Simulation summary

Compound & System & Theory & Remark & Result & measured \\
\hline
gaseous As2 & name: diarsenic & r2SCAN-D4//ωB97X-D3(BJ) & this method's mean absolute error is over its lab check's limit & vertical ionization energy 9.75 eV & - \\
[Zn(C$_2$H$_2$N$_3$)(H$_2$O)$_5$]+ in water & octahedral, singlet, ligand bound by 1 ring N; ligand, in any protonation state: 1,2,4-triazole & ωB97M-V/SMD//B3LYP-D4 with 12 explicit outer waters & - & total intrinsic atomic orbital (IAO) charge on the outer waters 0.26 e & - \\
CsCl-type ScAl (1 2 1) planar fault (initial APB vector 1/2[1 $\bar{1}$ 1], final vector ≈ [0.57 -0.57 0.57]) & - & RPBE & not checked against measurements; it slid to another displacement vector as it relaxed & E$_{APB}$ 0.398 J/m² & - \\
the gas-phase silylation SiH(CH3)3 + SiH4 → CH3SiH(CH3)SiH3 + CH4 & - & ωB97X-D3(BJ) & - & Δ$_r$S(298 K, 1 bar) 14.4 J/(mol K); reaction zero-point energy change ΔE$_{ZPE}$ 4.4 kJ/mol & - \\
gallium(III) nitride & $\mathrm{Ca_{Ga}}$, energetically preferred configuration in each charge state & DFT-HSE06 & not checked against measurements & acceptor level (−/0) above E$_v$ 0.51 eV; d(E$_T$ − E$_V$)/dp, 0/-1 level -1 meV/GPa; pressure coefficient of the depth of the (0/-1) charge transition level below the conduction band edge 39 meV/GPa & GaN (P63mc): defect level above the valence band 0.5 eV (for Ca, acceptor, -/0 transition, Ga site, photoluminescence) \\
oxygen interstitial defect in amorphous In-Ga-Zn oxide of metal composition In:Ga:Zn = 1:1:2 & at a site where it rests at charge 0 as a peroxide ion, with O bonded to Ga at 1.97 Å, Ga at 2.05 Å, and O bonded to Ga at 1.92 Å, Zn at 1.95 Å, Fermi level at the conduction band minimum, against ½O2 & DD-PBE0 & a learned potential made the glass; not checked against measurements, and a related check on crystals missed; one site in one model; includes a lasting rearrangement of the glass & energy required to form the defect in charge state -2 -1.54 eV & - \\
[1$\bar{1}$0] asymmetric tilt boundary Σ9(11 11 $\bar{1}$)/($\bar{1}$$\bar{1}$1) of fcc Cu & - & DFT-r2SCAN & - & minimum Cu-Cu internuclear distance 2.32 Å & - \\
initially bare α-quartz SiO2(0001), closed by siloxane bridges, after adsorbing 4.9 HBr per nm² & 1.44 nm² cell & r2SCAN+rVV10 & a rebuilt layer, which a real surface needn't reach & change in the vacuum level from the unmodified surface, with potentials aligned deep in the slab -0.72 eV & - \\
antipolar orthorhombic ZrO$_2$ (Pbca) with 3.12% of the cations replaced by Al and 1.56% of the anions by F & fully relaxed, single Zr$_{31}$AlO$_{63}$F SQS & r2SCAN+rVV10 & - & effective coordination number around F 2.7; average bond length l$_{av}$ of F 2.241 Å & - \\
reaction Al(C2H5)2(acac)* → Al(C2H5)(acac)* + C2H5* on Al/Ir-terminated IrAl(110) & acac: acetylacetonate & rev-vdW-DF2 & this method missed its lab check & transition-state energy relative to the gas-phase reactant -1.65 eV & - \\
gas-phase reaction Hf(NEtMe)(OMe)3 → Hf(NHMe)(OMe)3 + C2H4 & - & transition-state theory on r2SCAN-D4//PBE0-D3(BJ) & not checked against measurements & log10 of the first-order rate coefficient at the high-pressure limit, in s⁻¹, at 200 °C -17.1; log10 of the first-order rate coefficient at the high-pressure limit, in s⁻¹, at 300 °C -11.9; log10 of the first-order rate coefficient at the high-pressure limit, in s⁻¹, at 400 °C -8.1 & - \\
Al$_2$O$_3$ on the cation-terminated In$_{0.5}$Ga$_{0.5}$As(001) surface & O atom (bonded to 3 Al at 1.73 to 1.82 Å; 4.6 Å from the defect's centre; 4.2 Å into the amorphous Al2O3 from the interface) at an O vacancy (charge 0; 3.3 Å into the amorphous Al2O3 from the interface) in a stack & r2SCAN ΔSCF on HSE06 geometries & atoms' shifts narrowly missed their lab check; one small model of the interface; the alloy is an ordered stand-in & O 1s binding energy shift relative to the average inside the defect-free amorphous Al$_2$O$_3$ -0.07 eV & - \\
Pd_3/ML-MoS$_2$ (ML = monolayer) & putative global minimum, unreacted with the surface & rev-vdW-DF2 & the same calculation in r2SCAN+rVV10 missed its lab check & island binding energy per atom with respect to well-separated adatoms (> 0 if bound) 0.16 eV; detachment energy of one atom to an isolated adatom 0.36 eV; formation energy per atom relative to the bulk metal 1.52 eV; energy released per atom on forming the adsorbed cluster from free gas-phase atoms (positive if exothermic) 2.50 eV & - \\
the reactant complex of the gas-phase abstraction ScBr3 + SiH3 → ScBr2 + SiH3Br & doublet & PBE0-D3(BJ)//ωB97X-D3(BJ) & not checked against measurements & relative enthalpy at 298 K (vs. separated reactants) -57.9 kJ/mol & - \\
borophosphosilicate glass (Si$_{28}$B$_6$P$_4$O$_{75}$, B:P:Si = 3:2:14) & reaction P=O + HF → P(F)-OH of one molecule with one P=O bond, representative site with d(P=O) = 1.45 Å, nearest-neighbour O at 1.45, 1.54, 1.57 and 1.60 Å from the attacked P, =O atom bound to 1 P & r2SCAN on r2SCAN+rVV10 geometries & barely checked against measurements; the glass is a bond-switching model; other bonds change too; probably about 0.2 eV too low, to judge by coupled cluster on molecules; the highest of 2 saddles & energy of the activated complex relative to the free gas and the bare glass 0.43 eV; transition-state energy above the molecule's lowest state beside the bond 0.57 eV & - \\
non-crystalline In–Ga–Zn oxide with [In]:[Ga]:[Zn] = 10:1:1 & O atom (bonded to 4 In; to 3 In and 1 Zn without the defect; 2.72 Å from the defect) at interstitial H (charge -1; as a hydroxyl; nearest metals In at 2.6 Å, Ga at 2.6 Å, Ga at 2.8 Å, In at 2.8 Å and In at 3.1 Å) & DFT-r2SCAN & such values missed their lab check; a learned potential made the glass; it may ionize in a larger cell; metals trap two of the electrons, and in HSE06 such forms are almost never as stable as charge +1; includes a lasting rearrangement of the glass & ¹⁷O quadrupolar coupling constant C_Q 2.98 MHz; η (EFG) 0.65 & - \\